When lithium oxalate (P21/c) is calculated with r2SCAN, the electron m* (∥ a) is 2.1 m_0 and the effective mass of electrons along the crystallographic b axis is 3.0 m_0.
When CuMg4O5 (I4/mmm) is calculated with r2SCAN, the modulus of rigidity (G) is 115 GPa, the E is 283 GPa, the transverse contraction ratio is 0.23, the mass density is 4.30 g/cc, the bulk modulus (K) is 173 GPa and the A^U is 0.19.
We ran r2SCAN on Ba4OF6 (P42/nmc) and found that its me* is 0.60 m_0.
When C5H6N4O4 (P21/c) is calculated with r²SCAN+rVV10, the E_above_hull is 575 meV/atom, the cohesion energy is 4.46 eV atom⁻¹ and the mass density is 1.71 g/cc.
When Ba5Ga6O14 (Cmc21) is calculated with r2SCAN, the energy offset between the first and second valence bands is 0.00 eV.
When Rb3TlMn2Br9 (P-3m1) is calculated with r²SCAN+U+rVV10, the average volume of rubidium atoms by Bader partitioning is 31.5 Å³, the average volume of thallium atoms by Bader partitioning is 23.1 Å³, the average volume of manganese atoms by Bader partitioning is 11.8 Å³ and the average volume of bromine atoms by Bader partitioning is 38.5 Å³.
When NaCuTiSeS2 (Cmcm) is calculated with r2SCAN, the electric field gradient (EFG) Vzz at selenium nuclei is 1.71 ×10²¹ V/m², the EFG asymmetry (Se) is 0.06, the electric field gradient (EFG) Vzz at sulfur nuclei is 2.55 ×10²¹ V/m², the EFG asymmetry (S) is 0.96, the unsigned quadrupole coupling constant (QCC) of S is 4.28 MHz and the position of the highest-frequency peak in the sulfur NQR spectrum is 2.45 MHz.
When Sc4Pd3Al (P4/mmm) is calculated with r2SCAN, the Im ε_inter at ħω = 0.5 eV is 49, the Im ε_inter at ħω = 0.75 eV is 39, the Im ε_inter at ħω = 1 eV is 23, the Im ε_inter at ħω = 1.25 eV is 14, the Im ε_inter at ħω = 1.5 eV is 13 and the Im ε_inter at ħω = 2 eV is 10.
When KAcHfO4 (I4mm) is calculated with r2SCAN, the mean atomic volume is 15.6 Å^3/atom.
We ran r2SCAN on Mg5Cu4Ag (P4/mmm) and found that its unscreened plasma frequency is 7.99 eV, its root-mean-square Fermi velocity is 11.8 ×10⁵ m/s, its ρ·λ is 9.38 ×10⁻¹⁶ Ω m², its min. plasma freq. is 7.76 eV, its ωp,max is 8.11 eV and its ρλ product along the best axis is 8.93 ×10⁻¹⁶ Ω m².
We ran r²SCAN+rVV10 shifted to the HSE06 gap on Sr3Pm2UP6 (C2/m) (remark: 4f levels left out) and found that its calculated optical absorption onset relative to Eg is 0.06 eV, its direct absorption edge (α = 10 μm⁻¹) is 1.64 eV, its absorption coefficient at 589 nm from direct transitions is 29 per μm and its ideal solar cell efficiency for a 0.5 μm thick absorber with direct absorption only is 30.7 %.
We ran HSE06 on C13H10ClFO3S2 (P-1) and found that its calculated minimum direct band gap is 3.47 eV and its calculated band-gap energy (incl. SOC) is 3.37 eV.